Calculated properties

tetragonal Sc2VPO8 (I-4m2, No. 119), 1/1 SL by OFR2 (remark: doubtful: it includes the strain energy of another functional's geometry) -> heat of formation -2.97 eV/atom